At the HSE06, on the structure from r2SCAN level, Be2PN3 (Cmc2_1, No. 36) shows an electronic permittivity in HSE06 of 4.29.
At the HSE06, on the structure from r2SCAN level, Bi2Si2O7 (C2/m, No. 12) shows an electronic permittivity in HSE06 of 3.82.
At the HSE06, on the structure from r2SCAN+U level, Mg3NiO4 (Pm-3m) shows an electronic permittivity in HSE06 of 3.54.